Simulation summary

| Crystal | Symmetry | System | Method | Remark | Result |
|---|---|---|---|---|---|
| a-HfO₂ slab with 6.7 surface OH per nm² | - | reaction OH* + PhPO3H2 → C6H6O3P* + H2O (PhPO3H2 = phenylphosphonic acid), 1.19 nm² supercell, gas pressure 10 Pa | transition-state theory on r2SCAN+rVV10 | this method missed its lab check on sticking probabilities; no saddle was found; one patch of a glass that a learned potential made; other bonds change too; with estimated vibrations | log10 of the net rate per site in s⁻¹, ignoring competing reactions (150 °C) 4.3; log10 of the net rate per site in s⁻¹, ignoring competing reactions (250 °C) 4.1; log10 of the net rate per site in s⁻¹, ignoring competing reactions (350 °C) 2.2; log10 of the net rate per site in s⁻¹, ignoring competing reactions (450 °C) 2.0 |
| polar Pca2₁ HfO₂ containing Al on 6.25% of cation sites together with compensating O-site vacancies on 1.56% of O sites | - | (111) layer under equibiaxial strain of -2%, one Hf₃₀Al₂O₆₃ special quasi-random cell, domain-wall-free polarization reversal through the tetragonal phase | LDA | not checked against measurements; the polar phase is strongly distorted; the tetragonal structure is distorted | switching barrier 42.3 meV per formula unit; energy of the reversed state relative to the start, with the dopants left in place 34.0 meV per formula unit; spontaneous polarization (half the charge switched along c) 42.4 μC/cm² |
| α-GaN | - | Fe_{Ga}–Hᵢ center, charge +1, spin 5/2, about C3v symmetry, nucleus: Ga with 4 N at 1.94 to 1.95 Å, 3.32 Å from the atom with the most spin, mean of 6 alike | DD-PBE0 on HSE06 geometries | - | quadrupole coupling eQVzz/h of ⁶⁹Ga 4.40 MHz; net spin on the atom (in its Voronoi cell) 0.012 electrons |
| ZrO₂:(La,Mo) in the polar Pca2₁ phase, on 6.25% and 3.12% of cation sites respectively | - | no applied stress, random alloy modelled by one Zr₂₉La₂MoO₆₄ SQS, single-domain, axis convention: 1 the longest axis, 3 parallel to P on the fluorite-referenced branch | HSE06 | not checked against measurements | piezoelectric constant d33 -1.5 pm/V; piezoelectric constant d31 -7.1 pm/V; piezoelectric constant d32 -2.4 pm/V; piezoelectric constant d15 -6.7 pm/V; piezoelectric constant d24 8.0 pm/V; piezoelectric constant d33,f of a clamped film (along c) -3.96 pm/V |
| otherwise H-terminated Si(001)-2×1 | - | band of the symmetric Si-H stretch of SiH2 bonded to Cl and Ge (one mode per cell) at the reacting site after the step SiH2Cl2(g) → SiH2Cl* + Cl* (at the two atoms of one dimer (bare Si and bare Ge)), 2.4 nm² surface cell | PBEsol | the product may have lower forms | mean length of the stretching bonds 1.498 Å |
| amorphous InGaZnO4 (cooled at 270 K/ps) | - | O atom (bonded to 2 In and 1 Ga; 2.35 Å from the defect) at an O vacancy (charge 0; the missing O was bonded to 1 In, 1 Ga and 2 Zn; nearest metals In at 1.6 Å, Zn at 1.8 Å, Ga at 2.3 Å, Zn at 2.8 Å and Ga at 3.4 Å) | HSE06 on r2SCAN geometries | such values missed their lab check; a learned potential made the glass | quadrupole coupling C_Q of ¹⁷O 6.76 MHz |
| free-standing ZrO₂ slab (parent phase: tetragonal P42/nmc, orientation: (110), cation layers: 6) | - | 1 adsorbed HF per face per 26 Å² surface unit cell, indices based on a 3.6 × 3.6 × 5.2 Å unit cell | LDA on r2SCAN+rVV10 geometries | not checked against measurements; it may have no barrier to the lower form; only metastable | surface energy (mean of both faces, relative to the crystal and free HF at 0 K) 0.55 J/m²; energy relative to the bulk monoclinic (P21/c) phase and free HF at 0 K 205.4 meV per cation; energy change from the bare film (per HF taken up, negative if favorable) -2.649 eV |
| alpha-Al₂O₃ | R-3c, rhombohedral | Fe_{Al}, charge +1, spin 1, about C1 symmetry, nucleus: O with 1 Fe at 1.87 Å and 3 Al at 1.88 to 2.03 Å, 1.87 Å from the atom with the most spin, the higher in isotropic coupling's size of 2 such | DD-PBE0 on HSE06 geometries | - | isotropic ¹⁷O hyperfine coupling a -0.60 MHz; axial ¹⁷O hyperfine coupling b (A∥ = a + 2b) -5.26 MHz; quadrupole coupling eQVzz/h of ¹⁷O -5.00 MHz; net spin on the atom (in its Voronoi cell) -0.011 electrons |
| single Ru adatom on Mo(110) with Ta in a quarter of its top layer | - | - | r2SCAN+rVV10 | the added element's arrangement is assumed | distance to the nearest Mo atom (at the easiest hop's saddle) 2.29 Å; height above the clean surface's outermost atom (at the easiest hop's saddle) 1.80 Å; Bader charge (at the easiest hop's saddle) -0.65 e; magnitude of its Hirshfeld spin moment (at the easiest hop's saddle) 0.00 μB |
| non-crystalline Hf₂Si₂O₅N₂ | - | reaction Hf-O + H2O → Hf-OH + H-O of one molecule with one Hf-O bond, for a single 2.02 Å bond selected for its low transition-state energy, attacked Hf coordinated by 3 O and 2 N, leaving O by 3 Hf at 122° and 133° to that bond | r2SCAN on r2SCAN+rVV10 geometries | the same calculation in r2SCAN+rVV10 missed its lab check on reaction energies; a learned potential made the glass; other bonds change too; the search is unsure in glasses with a metal; the attacked bond doesn't fully break | reaction energy (from the free gas and the empty glass, negative if favourable) -1.78 eV |
| gas-phase reaction Ti(OMe)4(NHMe2) → Ti(OMe)4 + HNMe2 | - | - | a collision-limit estimate on ωB97M-V//PBE0-D3(BJ) | not checked against measurements; at the collision or kT/h limit | log10 of an upper bound on the high-pressure rate constant in s⁻¹ (300 °C) 13.1 |
| ordered Hf₀.₅Zr₀.₅O₂ | Pc, monoclinic | Pt_{Hf}, M_tot = 1 μ_B at q = +1, M_tot = 0 μ_B at q = 0 | r2SCAN | such values missed their lab check | effective phonon energy (charge +1, along the +1/0 configuration coordinate) 33 meV; relaxation energy (charge 0, from the geometry of charge +1) 0.84 eV; Huang Rhys factor (charge 0, from the geometry of charge +1) 19; effective phonon energy (charge 0, along the +1/0 configuration coordinate) 35 meV; emission width at 0 K (electron capture at charge +1) 0.49 eV |
| α-cristobalite SiO2(101) with 4.9 single silanols per nm² | - | surface O atom (bonded to Si, and to Hf of the adsorbate; 0.4 Å below the adsorbate-free surface's top heavy atom) beside the adsorbed product of the step Hf-O-H* + Zr(NMe2)4 → Hf-O-Zr(NMe2)3* + HNMe2 (earlier: HfCl4 binds at O-H and loses Cl as HCl, then H2O replaces the grafted group's Cl with OH, releasing HCl (three times)), coverage 0.61 per nm² | HSE06 ΔSCF on r2SCAN+rVV10 geometries | its lab check passed, but had no case like this; the product may have lower forms | core-level O 1s binding energy (from the vacuum level of the adsorbate-free surface, calibrated to one measured line) 536.99 eV; core-level O 1s binding-energy shift (relative to the substrate's own line) -0.96 eV |
| amorphous 2:2:1 indium-gallium-zinc oxide | - | O atom (neighbours Ga at 1.95 Å (which has 6 O), In at 2.12 Å (5 O), Zn at 2.18 Å (5 O), In at 2.27 Å (5 O); 2.4 Å from the defect) at interstitial H (charge -1; as H on metal; nearest metals Zn at 1.8 Å, In at 1.8 Å, Ga at 2.5 Å, Ga at 3.1 Å and In at 3.2 Å) | LAK ΔSCF on r2SCAN geometries | not checked against measurements; a learned potential made the glass; usually not the lowest form at this charge; without the cell's charged background, about 0.2 eV higher per unit of positive charge | core-level O 1s binding-energy shift (relative to its element's mean in the defect-free film) -0.55 eV |
| wurtzite Al0.67Sc0.33N with B on 16.7% of the cation sites | - | stress-free, one quasi-random Al24Sc16B8N48 cell, single domain | LDA | not checked against measurements | elastic constant C11 291 GPa; elastic constant C12 159 GPa; elastic constant C13 134 GPa; elastic constant C33 187 GPa; elastic constant C44 97 GPa |
| Rh | Fm-3m, cubic | suspended (110)-oriented film, 0.67 nm in thickness,, thickness: 5 atomic layers, top-side adsorbate: ordered O at 9.8 atoms/nm², temperature: 300 K, transport direction: [001] | RPBE on rescaled r2SCAN geometries | not checked against measurements; functionals differ widely on its moments | ballistic conductance per width 8.52 G₀/nm; ballistic conductance per cross-sectional area 0.969 ×10¹⁵ S/m²; ratio to the bulk's ballistic conductance per area 0.416; ratio to the bulk's conductivity (at the same constant relaxation time) 0.130; ratio to the clean film's ballistic conductance (along the same crystal direction) 0.624 |
| CuCl₂ bulk | C2/m | etch reaction CuCl2(s) + 2 CH3CN(g) → CuCl2(CH3CN)2(g) | rev-vdW-DF2//r2SCAN+rVV10 | only r2SCAN+rVV10 has a lab check's verdict | overall reaction energy per atom removed 0.48 eV |
| aqueous cleavage of the B-O bond of [B(OH)F2-OSiH3]⁻ (a cluster model of borosilicate glass) by HF | - | dissociative mechanism, 3 additional explicit waters, etchant concentration 1 mol/L | DLPNO-CCSD(T)/CBS//B3LYP-D4 plus ωB97M-V/SMD solvation | this method missed its lab check; no saddle was found, so a constrained structure stands in for it | Gibbs energy of the second transition state relative to the separated reactants (B-F forms, 25 °C) 75.2 kJ/mol |
| the reaction Al(EtCp)(CH3)* → Al(EtCp)* + CH3* on Al/Ni-terminated NiAl(110) | - | - | rev-vdW-DF2 | - | Al-C distance in the transition state (breaking bond) 2.59 Å; magnitude of the transition state's imaginary frequency (rigid slab) 108 cm-1; net Bader charge on the adsorbate in the transition state 0.08 e; zero-point correction to the forward barrier 0.02 eV |
| bare Cu(111) surface | - | reaction SiH(NMe2)3 → SiH(NMe2)2* + NMe2* (SiH(NMe2)3 = tris(dimethylamino)silane), surface cell area 0.88 nm² | optB88-vdW//r2SCAN+rVV10 | r2SCAN+rVV10 missed its lab check on barriers | activation barrier (from the adsorbed state) 1.04 eV; transition-state energy (relative to the separated reactants) 0.13 eV |
| N–W pair (neutral atoms, isolated) | - | zero of energy at infinitely separated atoms, lowest electronic state obtained | scalar-relativistic CCSD(T) | not checked against measurements | interaction energy (0.5 Å apart) 769.9 eV; interaction energy (0.6 Å apart) 423.6 eV |
| RhH(CO)₄ → RhH(CO)₃ + CO (gas phase) | - | - | ωB97M-V//ωB97X-D3(BJ) | not checked against measurements | bond dissociation energy at 0 K 0.67 eV |
| the reaction CH3CH2CH3* → CH3CHCH3* + H* on Al-terminated γ-TiAl(110) | - | - | harmonic transition-state theory on optB88-vdW//rev-vdW-DF2 | the same calculation in rev-vdW-DF2 missed its lab check on barriers | log10 of the forward rate constant in s⁻¹ (200 °C) -2.7; log10 of the forward rate constant in s⁻¹ (300 °C) -0.2; log10 of the forward rate constant in s⁻¹ (400 °C) 1.6; log10 of the backward rate constant in s⁻¹ (300 °C, per site at unit coverages) 1.6; log10 of the reaction probability per collision from the gas (300 °C) -12.6 |
| zincblende CSi | - | Ir_{Si} | DD-RSH-CAM | - | distance from the Ir atom to its nearest neighbour, C (charge +1) 1.96 Å; displacement of the Ir atom from the lattice site (charge +1) 0.01 Å; distance from the Ir atom to its nearest neighbour, C (charge 0) 2.00 Å; displacement of the Ir atom from the lattice site (charge 0) 0.01 Å; distance from the Ir atom to its nearest neighbour, C (charge -1) 2.01 Å; displacement of the Ir atom from the lattice site (charge -1) 0.01 Å |
| CTi | Fm-3m, cubic | hydrogen atoms randomly occupying carbon lattice sites, 6% of C sites, equivalent to 2.9 per 100 total lattice sites | r2SCAN on PBEsol geometries | - | density of states at the Fermi level 0.18 states/(eV atom) |
| amorphous Al₂O₃ capped with amorphous HfO₂ | - | Hf atom (bonded to 7 O at 2.03 to 2.40 Å; 0.6 Å into the amorphous HfO2 from the interface) in a stack | HSE06 | one small model of the interface | intrinsic-atomic-orbital (IAO) charge of Hf (ground state) 1.58 e |
| the gas-phase ion-pair formation e⁻ + MoO2F → MoO2⁺ + F⁻ + e⁻ | - | - | PBE0-D3(BJ)//ωB97X-D3(BJ) | not checked against measurements | thermochemical threshold energy at 0 K 11.21 eV |
| Al2Ca | Fd-3m | Al-Ca divacancy | r2SCAN | this method missed its lab check on diffusion in compounds | effective formation energy (stoichiometric crystal at 300 °C) 2.57 eV |
| Si–S pair (neutral atoms, isolated) | - | zero of energy at infinitely separated atoms, lowest electronic state obtained | scalar-relativistic CCSD(T) | not checked against measurements | interaction energy (0.45 Å apart) 808.3 eV; interaction energy (0.5 Å apart) 595.0 eV; interaction energy (0.6 Å apart) 340.0 eV; interaction energy (0.7 Å apart) 208.5 eV; interaction energy (0.8 Å apart) 135.0 eV; interaction energy (0.9 Å apart) 90.39 eV |
| amorphous ternary oxide containing indium and zinc in a mole ratio of 1 to 5 | - | In atom (bonded to 5 O; 3.57 Å from the defect) at an O vacancy holding one H (charge -1; as H on metal; the missing O was bonded to 3 In; nearest metals In at 2.1 Å, In at 2.1 Å, In at 2.3 Å, In at 3.5 Å and Zn at 3.5 Å) | HSE06 on r2SCAN geometries | such values missed their lab check, which had only other elements; a learned potential made the glass; it may ionize in a larger cell; metals trap two of the electrons, and in HSE06 such forms are almost never as stable as charge +1 | quadrupole coupling C_Q of ¹¹⁵In -179 MHz |
| boron-doped AlN, hexagonal BN-like polymorph with planarity enforced, 16.7% cation-site doping | - | pinned to the wurtzite polymorph's (0001) surface mesh, biaxial in-plane strain of 0%, cation disorder from a single Al₄₀B₈N₄₈ SQS | r2SCAN+rVV10 | - | effective coordination number of Al 3.5; mean bond length of Al 1.829 Å; effective coordination number of B 2.9; mean bond length of B 1.493 Å; effective coordination number of N 2.8; mean bond length of N 1.711 Å |
| gas-phase dissociative ionization e⁻ + La(OMe)3 → La(OMe)2⁺ + OCH3 + 2 e⁻ | - | - | PBE0-D3(BJ)//ωB97X-D3(BJ) | not checked against measurements | thermochemical threshold energy at 0 K 9.21 eV |